Calculated properties

rev-vdW-DF2 predicts that hexagonal TaWS4 (space group P-6m2) has a calculated density of 7.394 g/cm3, a mean distance to the closest neighbouring atom of 2.445 Å, a lattice constant a of 3.250 Å, a cell length c of 12.10 Å and a mean S-site bond distance (CN = 3) of 2.445 Å.
PBE+D3(BJ) gives hexagonal WNbS4 (space group P-6m2) a calculated density of 6.231 g/cm3, a mean distance to the closest neighbouring atom of 2.435 Å, a lattice constant a of 3.223 Å, a cell length c of 11.99 Å and a mean Nb-site bond distance (CN = 6) of 2.449 Å.
DFT-PBEsol gives trigonal ScBN2 (space group P3m1) a calculated density of 3.481 g/cm3, a mean distance to the closest neighbouring atom of 1.688 Å, a lattice constant a of 3.044 Å, a cell length c of 4.980 Å and a mean B-site bond distance (CN = 4) of 1.739 Å.
PBE+D3(BJ) predicts that monoclinic CdHgI4 (space group C2/m) has a calculated density of 6.324 g/cm3, a mean distance to the closest neighbouring atom of 3.008 Å, a lattice constant a of 13.86 Å, a b lattice parameter of 4.268 Å, a cell length c of 7.403 Å and a ∠(a, c) of the conventional cell of 100.1 deg.
DFT-PBEsol gives orthorhombic ScInN2 (space group Pmmm) a calculated density of 6.556 g/cm3, a mean distance to the closest neighbouring atom of 2.254 Å, a lattice constant a of 3.237 Å, a b lattice parameter of 4.570 Å and a cell length c of 9.647 Å.
DFT-PBE predicts that orthorhombic TiFePtNi (space group Pmmm) has a calculated density of 11.23 g/cm3, a mean distance to the closest neighbouring atom of 2.633 Å, a lattice constant a of 3.712 Å, a b lattice parameter of 3.736 Å, a cell length c of 3.812 Å and a mean Ti-site bond distance (CN = 12) of 2.654 Å.
DFT-PBEsol predicts that MoGeNi (space group I4mm) has a calculated density of 9.541 g/cm3, a mean distance to the closest neighbouring atom of 2.492 Å, a lattice constant a of 2.875 Å and a cell length c of 9.570 Å.
DFT-PBEsol predicts that YScAlN3 (space group C2/c) has a calculated density of 4.892 g/cm3, a mean distance to the closest neighbouring atom of 2.138 Å, a lattice constant a of 5.535 Å, a b lattice parameter of 9.562 Å, a cell length c of 5.545 Å and a ∠(a, c) of the conventional cell of 110.2 deg.
DFT-PBEsol predicts that HfNbN2 (space group P4/mmm) has a calculated density of 11.40 g/cm3, a mean distance to the closest neighbouring atom of 2.215 Å, a lattice constant a of 3.133 Å, a cell length c of 4.445 Å and a mean Hf-site bond distance (CN = 6) of 2.218 Å.
DFT-PBEsol predicts that cubic BaO2 (barium peroxide) (space group Fm-3m) has a calculated density of 4.922 g/cm3. Measurements on BaO2 (tetragonal, I4/mmm) find a density of 5.43 g/cm³.
DFT-PBEsol predicts that rutile germanium dioxide (space group P42/mnm) has a calculated density of 6.106 g/cm3, a mean distance to the closest neighbouring atom of 1.890 Å, a lattice constant a of 4.435 Å, a cell length c of 2.893 Å and a shortest Ge–X distance (X any atom) of 1.890 Å. Experimentally, GeO2 (P42/mnm) has a density of 6.24 g/cm³ (tetragonal) and a = 4.39, c = 2.86 Å (rutile).
DFT (LDA) gives tetragonal Sn5S3Te2 (space group I4/mmm) a calculated density of 6.019 g/cm3, a mean distance to the closest neighbouring atom of 2.824 Å, a lattice constant a of 4.205 Å, a cell length c of 29.49 Å and a mean Sn-site bond distance (CN = 6) of 2.970 Å.
DFT-r2SCAN gives orthorhombic SnPbZr2O6 (space group Pmm2) a calculated density of 6.906 g/cm3, a mean distance to the closest neighbouring atom of 2.115 Å, a lattice constant a of 4.092 Å, a b lattice parameter of 8.253 Å, a cell length c of 4.303 Å and a mean Sn-site bond distance (CN = 4) of 2.329 Å.
DFT-PBE gives tetragonal La2NiInSb4 (space group P-4m2) a calculated density of 7.361 g/cm3, a mean distance to the closest neighbouring atom of 3.046 Å, a lattice constant a of 4.416 Å, a cell length c of 10.85 Å and a mean In-site bond distance (CN = 4) of 2.884 Å.
DFT-PBEsol gives orthorhombic Ti2N2O (space group Cmcm) (at 4 gigapascals) a calculated density of 3.585 g/cm3, a mean distance to the closest neighbouring atom of 1.860 Å and a mean Ti-site bond distance (CN = 4) of 1.931 Å.
DFT-PBEsol predicts that orthorhombic CdCl2 (cadmium chloride) (space group Pnnm) has a calculated density of 4.157 g/cm3, a mean distance to the closest neighbouring atom of 2.597 Å, a lattice constant a of 5.971 Å, a b lattice parameter of 6.323 Å, a cell length c of 3.878 Å and a mean Cd-site bond distance (CN = 6) of 2.624 Å. Experimentally, CdCl2 (hexagonal, R-3m) has a density of 4.047 g/cm³ (298 K).
DFT-PBE gives tetragonal Ba2SnTiO6 (space group P4mm) a calculated density of 6.330 g/cm3, a mean distance to the closest neighbouring atom of 2.158 Å, a lattice constant a of 5.782 Å, a cell length c of 4.216 Å and a shortest Sn–X distance (X any atom) of 2.099 Å.
DFT-PBEsol predicts that orthorhombic MnFePd3Co3 (space group Amm2) has a calculated density of 10.02 g/cm3, a mean distance to the closest neighbouring atom of 2.533 Å, a lattice constant a of 3.713 Å, a b lattice parameter of 7.400 Å, a cell length c of 7.321 Å and a mean Co-site bond distance (CN = 12) of 2.605 Å.
DFT-PBEsol gives cubic SiSn (space group Fm-3m) a calculated density of 5.614 g/cm3, a mean distance to the closest neighbouring atom of 2.790 Å, a lattice constant a of 5.579 Å and a shortest Sn–X distance (X any atom) of 2.790 Å.
DFT-PBE gives Co4N (space group Pm-3m) (remark: doubtful) a calculated density of 8.051 g/cm3.
DFT-PBEsol predicts that hexagonal Ta2NbN3 (space group P-6m2) has a calculated density of 12.91 g/cm3 and a mean distance to the closest neighbouring atom of 2.214 Å.
DFT-PBEsol predicts that ZrSi3O8 (space group Cmmm) has a calculated density of 4.646 g/cm3, a mean distance to the closest neighbouring atom of 1.813 Å, a lattice constant a of 6.023 Å, a b lattice parameter of 6.300 Å, a cell length c of 5.718 Å and a mean Zr-site bond distance (CN = 6) of 2.035 Å.
r²SCAN+D3(BJ) gives hexagonal TlGaSeTe (space group P-6m2) a calculated density of 6.482 g/cm3, a mean distance to the closest neighbouring atom of 2.632 Å, a lattice constant a of 4.102 Å, a cell length c of 16.90 Å and a mean Tl-site bond distance (CN = 4) of 2.745 Å.
DFT (LDA) predicts that cubic TaS2 (tantalum disulfide) (space group Pa-3) has a calculated density of 7.656 g/cm3, a mean distance to the closest neighbouring atom of 2.448 Å, a lattice constant a of 5.968 Å and a mean S-site bond distance (CN = 3) of 2.448 Å. In the lab, TaS2 (phase not stated) shows a density of 6.86 g/cm³.